When antipolar o-ZrO2 (Pbca) with 3.12% of cation sites occupied by Ga and 3.12% by Nb (zero stress, one Zr30GaNbO64 special quasirandom structure (SQS)) is calculated with DFT (LDA) (remark: not checked against measurements), the short lattice constant of the pseudocubic cell is 4.976 Å, the intermediate pseudocubic lattice parameter is 5.021 Å and the longest pseudocubic lattice parameter is 5.195 Å.

We ran r2SCAN+rVV10 on the etch step (*N)2SiF2 + H2O(g) → (*N)SiF2(OH) + *NH (H2O breaking the Si-N back bond; once the site has reacted with 1 HF) on amorphous Si3N4 with 4.3 F and 4.3 NH per nm² (initial bond lengths at one Si site: Si–F 1.58 and 1.58 Å, Si–N 1.73 and 1.74 Å, cell area 1.16 nm²) (remark: not checked against measurements; one patch of a glass that a learned potential made; one site of one small amorphous model; the surface is metastable, as it has a lower form) and found that its adsorption energy before reaction (negative if bound) is -0.53 eV and its lowest reaction energy found among the sites, separated reactants to product is -1.27 eV.

When the Al(CH3)3/NiAl(110) adsorption system (Al/Ni-terminated, 5.3 CH3/nm² preadsorbed) (supercell area of 0.94 nm²) is calculated with rev-vdW-DF2, the smallest bond length between Al of the adsorbate and Ni of the surface is 2.41 Å, the shortest bond between an Al atom of the adsorbate and an Al atom of the surface is 2.85 Å, the smallest bond length between C of the adsorbate and Al of the surface is 2.18 Å and the r_max(Al–C), adsorbate-internal bonds is 2.31 Å.

When a Pt adatom on Rh(100) is calculated with DFT-PBEsol (remark: the same calculation in r2SCAN+rVV10 missed its lab check on barriers), the activation energy for adatom hopping along the easiest direction is 1.044 eV and the exchange diffusion barrier with a surface atom is 1.276 eV.

When the dissociation of adsorbed CHC into adsorbed C2 and H on Pt(111) is calculated with harmonic transition-state theory on r2SCAN+rVV10//rev-vdW-DF2 (remark: the same calculation in rev-vdW-DF2 missed its lab check on barriers), the 200 °C forward rate constant, log10(k/s⁻¹) is -1.4, the 300 °C forward rate constant, log10(k/s⁻¹) is 1.2, the 400 °C forward rate constant, log10(k/s⁻¹) is 3.0 and the common logarithm of the rate constant of the back reaction in s⁻¹ per site, at 300 °C and unit coverages is 6.3.

We ran rev-vdW-DF2 on the dissociation of adsorbed CH2CO into adsorbed CH2C and O on Mo(110) (remark: not checked against measurements) and found that its reaction energy at infinite separation of the adsorbed species is -1.58 eV.

We ran ωB97X-D3(BJ) on gaseous AlMe2(nBu) (name: butyldimethylaluminium) and found that its shortest center-to-ligand Al-C distance is 1.960 Å, its maximum Al–C distance (central atom to ligand) is 1.965 Å, its minimum bond angle θ(C–Al–C) is 119 ° and its largest ∠C–Al–C is 121 °.

We ran DFT-PBEsol on the band of the scissor of OH2 bonded to Ga (the higher in wavenumber of 2 such; one mode per cell) on OH/H2O-terminated GaN(0001) (3:1 ratio, all surface Ga atoms capped) (1.0 nm² surface cell) (remark: not checked against measurements; the slab has an unscreened polarization field) and found that its per-cell infrared absorption intensity for light polarized normal to the surface is 4.8 km/mol.

We ran r2SCAN+rVV10 on one Zn adatom on free-standing monolayer h-BN with a four-atom hole (one N and its three neighbours) whose 6 rim atoms are replaced by O (remark: not checked against measurements) and found that its barrier to cross the sheet from its landing position is 1.29 eV.

We ran LAK on substitutional N_O in the TiN(001)-electrode/a-Ta2O5/TiN(001)-electrode stack (distance to the outermost electrode plane 2.1 Å, interface 1, neighbours: 2 Ta, 1 Ti, sheet density 8.6×10¹³ cm⁻²) (remark: one site in one model; not checked against measurements) and found that its E_f at the electrode's EF (N2 and O2 molecule references) is 2.58 eV.

We ran rev-vdW-DF2//r2SCAN+rVV10 on the reaction O-H* + Hf(NMe2)4 → O-Hf(NMe2)3* + HNMe2 (Hf(NMe2)4 = tetrakis(dimethylamido)hafnium) at a full inhibitor layer of methoxytrimethylsilane (bound by SiMe3(OMe) + H* → SiC3H9* + CH4O; 2.5 per nm²) on amorphous HfO2 film surface with an areal OH density of 6.7/nm² (surface cell area 1.19 nm²) (remark: not checked against measurements; a surface atom is drawn up, over an unknown barrier; one patch of a glass that a learned potential made) and found that its reaction energy to the adsorbed products, relative to the separated reactants is -0.27 eV and its energy of the separated products relative to the separated reactants is 0.06 eV.

We ran RPBE//r2SCAN+rVV10 on the reaction HfCpCl3 → HfCl3* + C5H5* (HfCpCl3 = trichloro(cyclopentadienyl)hafnium) on bare C54-phase TiSi2(001) (surface cell area 1.57 nm²) (remark: not checked against measurements; other bonds change too; the slab has a lower form) and found that its reaction energy to the adsorbed products, relative to the separated reactants is -0.90 eV.

We ran ωB97M-V//ωB97X-D3(BJ) on the gas-phase dissociative ionization e⁻ + Hf(SiH3)(OMe)3 → Hf(SiH3)(OMe)2⁺ + OCH3 + 2 e⁻ (remark: not checked against measurements) and found that its thermochemical threshold Eth(0 K) is 11.47 eV.

We ran r2SCAN+rVV10 on SF4 on am-Al2O3 with a surface OH concentration of 7.2×10¹⁴ cm⁻² (not dissociated, surface concentration 0.90E14 cm-2) (remark: partly dissociated, with a bond stretched by over 18%; one small patch, and a learned potential made the glass; the surface is metastable, as it has a lower form; at best metastable, as a reacted form is lower in r2SCAN+rVV10) and found that its shortest F_ads–Al_surf bond distance is 1.83 Å and its maximum adsorption-induced S–F bond length change is 0.444 Å.

We ran B2GP-PLYP-D3(BJ)//ωB97X-D3(BJ) on gaseous CoCl2(OH2)⁺ (quintet, cation of: aquadichlorocobalt) (remark: the triplet is spin-contaminated, so the true gap may differ much) and found that its triplet–quintet electronic energy gap, E(triplet) − E(quintet) is 0.56 eV.

When the reactant complex of the gas-phase protolysis BCl3 + H2O2 → BCl2OOH + HCl (singlet) is calculated with ωB97X-D3(BJ), the B–Cl distance (bond broken in the reaction) is 1.83 Å, the boron-chlorine bond order from Mayer analysis for the bond that the reaction breaks is 1.13, the H–O distance (bond broken in the reaction) is 0.99 Å, the hydrogen-oxygen bond order from Mayer analysis for the bond that the reaction breaks is 0.91, the r_B–O (bond formed during the reaction) is 1.68 Å and the Mayer bond order of the B–O bond formed in the reaction is 0.71.